{"formula": "zirconium tungsten tantalum silicide (ZrW2TaSi4)", "sg": "C2/m", "xc": "PBEsol", "mean bond length between the Ta site and its 4 nearest neighbours [Å]": 2.614}